Calculated properties

DFT (PBEsol) predicts that a neutral vacancy on the Ge sublattice (next to 4 Si) in SiGe [R3m] (germanium-rich, 32 atoms/cell) (remark: doubtful: it includes the strain energy of another functional's geometry) has a formation energy of 3.23 eV. DFT (PBE) predicts that Al2Ga6PAs7 [Cm] has a formation energy from the elements of -0.39 eV atom⁻¹. HSE06@PBE gives In2GaAlO6 [Cm] a calculated largest gap near E_F of 3.370 eV and a calculated HOMO-LUMO gap of 3.370 eV. DFT (r2SCAN) gives rutile VO2(001) surface (film thickness 5.6 Å) a mean nearest-neighbour (NN) spacing of 1.777 Å, an extent of the slab's atomic coordinates along the surface normal of 4.406 Å and a minimum atomic pair distance r_min of 1.753 Å. DFT (PBE) gives Heusler Co2MnGa(110) surface [Fm-3m] (film thickness 8.1 Å) an E_vac − E_F of 4.70 eV. optB88-vdW gives TaWS4 [Cm] a calculated VBM–CBM gap of 0.00 eV. LAK predicts that a neutral vacancy on the Al sublattice (site 3 of 3) in Al5InN6 [P2/m] (24-atom supercell) has a maximum site-projected spin moment of 0.411 Bohr magnetons. HSE06@PBE predicts that the (010) surface of Ga2Al3P2As3 [Cm] (7.9 Å film) has a VBM depth below vacuum of 5.80 eV. DFT (PBE) gives Si5C2Ge3(100) surface [I-4m2] (film thickness 3.6 Å) a mean nearest-neighbour (NN) spacing of 2.076 Å, an extent of the slab's atomic coordinates along the surface normal of 5.450 Å and a minimum atomic pair distance r_min of 1.834 Å. DFT (r2SCAN) predicts that S incorporated on the As sublattice (next to 4 Al) in InGaAl4As6 [P2] (substituted fraction x = 1/12) has a calculated largest gap near E_F of 1.373 eV and a calculated HOMO-LUMO gap of 0.000 eV. DFT (PBEsol) predicts that GaAlPSb(11-20) surface [R3m] (film thickness 4.2 Å) has an EA of 3.79 eV. HSE06+D3(BJ) gives the (100) surface of In2AlAs2Sb [Imm2] (8.7 Å film) an EA of 3.64 eV. DFT (r2SCAN) gives Au4In4Sn3Sb [Pm] a cell volume per atom of 24.7 Å3/atom. PBEsol+U gives the (100) surface of TiSiO4 [Cmmm] (6.3 Å film) (remark: doubtful: it includes the strain energy of another functional's geometry) a surface energy of 0.72 J m⁻². RPBE+D3 predicts that a two-dimensional crystal of As2Se3 (remark: doubtful: it includes the strain energy of another functional's geometry) has a formation energy from the elements of 0.00 eV atom⁻¹. As measured, the (110) surface of InP (F-43m) has a surface energy of 0.86 J/m² (single crystal, (110) face, indentation bend fracture). DFT (PBEsol) predicts that InP(110) surface (film thickness 10.4 Å) has a surface energy of 0.70 J m⁻². When Ga2O3 (β) is measured, the electron affinity is 4 eV (bulk). SCAN predicts that α-Ga2O3(0001) surface [R-3c] (film thickness 9.0 Å) has an EA of 3.67 eV. DFT (r2SCAN) predicts that WMo2C3(010) surface [Cm] (film thickness 4.3 Å) has a calculated VBM–CBM gap of 0.00 eV. WC predicts that CdMg2ZnS3Se [Cm] has an electron effective mass m* of 0.19 m0. PBE+D3(BJ) gives GeSSe [P3m1] a formation energy from the elements of -0.24 eV atom⁻¹. SevenNet-0 (machine-learned potential) gives Au3In [Pmmn] (remark: doubtful: it relaxed to a cell whose proportions differ from the given one's by over 8%) a formation energy from the elements of -0.14 eV atom⁻¹. HSE06@PBE gives a (110)-oriented film of AlN (about 11 Å thick, with gallium in place of the outermost aluminum) an EA of 3.14 eV. DFT (PBE) gives the neutral Cu interstitial in Ga3AsSb2 [P3m1] (pure-element reservoirs, 24-atom supercell) a formation energy of 1.46 eV. DFT (PBE) gives a neutral vacancy on the Ag sublattice in proustite Ag3AsS3 (pure-element reservoirs, 28-atom supercell) (remark: doubtful: it includes the strain energy of another functional's geometry) a formation energy of -0.05 eV.